Simulation summary

Be3AlC2 (P63/mmc) by DFT-PBEsol -> energy of formation -0.2 eV/atom
Na2BeSi5O12 (C2221) by DFT-r2SCAN -> energy of formation -2.9 eV/atom
Rb$_2$Ag$_3$Au$_2$ (R$\bar{3}$m) by DFT-r2SCAN -> energy of formation -0.1 eV/atom
ZrOF$_2$ (Imma) by DFT-PBE -> energy of formation -3.6 eV/atom
Pd$_3$Pb$_2$Te (Cmcm) by DFT-r2SCAN -> energy of formation -0.3 eV/atom
LiVF$_6$ (C2/m) by DFT-r2SCAN -> energy of formation -3.0 eV/atom
Fe$_7$Co$_8$Sb (Pm$\bar{3}$m) by DFT-r2SCAN -> energy of formation -0.1 eV/atom
HoMg2Au4 (I4/mmm) by vdW-DF3-opt2 -> energy of formation -0.7 eV/atom
KBaSb (F$\bar{4}$3m) by r²SCAN+rVV10 -> energy of formation -1.0 eV/atom
BeC$_2$O$_4$ (I4/mcm) by r²SCAN+rVV10 -> energy of formation -1.6 eV/atom
Ti4Re3Ru (Im-3m) by DFT-PBE -> energy of formation -0.5 eV/atom
Ca$_2$TiS$_4$ (Cmmm) by DFT-r2SCAN -> energy of formation -2.0 eV/atom
PdGeTeO6 (P-31c) by DFT-r2SCAN -> energy of formation -1.1 eV/atom
Cs$_2$K$_2$NiO$_4$ (Pmmn) by DFT-r2SCAN -> energy of formation -1.2 eV/atom
Ta$_3$O$_4$ (P$\bar{1}$) by DFT-r2SCAN -> energy of formation -2.4 eV/atom
TlMnCl3 (R-3c) by r²SCAN+U -> energy of formation -1.5 eV/atom
CsCrF$_3$ (C2/c) by r²SCAN+U+rVV10 -> energy of formation -2.8 eV/atom
Na$_2$BiAuO$_4$ (C2/m) by DFT-r2SCAN -> energy of formation -1.1 eV/atom
MgAl$_2$O(BO$_3$)$_2$ (R$\bar{3}$) by DFT-HSE06 -> energy of formation -2.9 eV/atom
ThFe$_3$Co$_2$ (P6/mmm) by DFT-r2SCAN -> energy of formation 0.0 eV/atom
CeRhPt$_2$ (P$\bar{3}$m1) by DFT-r2SCAN -> energy of formation -0.9 eV/atom
SrZnPF (P4/nmm) by r²SCAN+rVV10 -> energy of formation -2.1 eV/atom
Cl6IrK2 (Fm-3m, cubic) by DFT-PBE -> energy of formation -1.2 eV/atom; vs observed: formation enthalpy -1197 kJ/mol (single crystal, 298 K)
MnO(OH) (Pna21) by r²SCAN+U+rVV10 -> energy of formation -1.7 eV/atom; vs observed: MnO(OH) (monoclinic, P21/c): formation enthalpy -577 kJ/mol (298 K)
MgSbSe2Br (C2/m) by rev-vdW-DF2 -> energy of formation -0.8 eV/atom
double perovskite La$_2$MgZrO$_6$ by DFT-r2SCAN -> energy of formation -3.6 eV/atom
CsInI2 (Pmma) by r²SCAN+rVV10 -> energy of formation -1.1 eV/atom
Sc3Ge (Pm-3m) by DFT-PBE -> energy of formation -0.4 eV/atom
Na$_2$MoTcO$_6$ (P$\bar{1}$) by DFT-r2SCAN -> energy of formation -2.0 eV/atom
Ba$_2$XeO$_6$ (Fm$\bar{3}$m) by DFT-PBE -> energy of formation -1.0 eV/atom
Li2MnBr6 (R-3) by r²SCAN+rVV10 -> energy of formation -1.2 eV/atom
La4Al3O10 (I4/mmm) by DFT-PBE -> energy of formation -3.2 eV/atom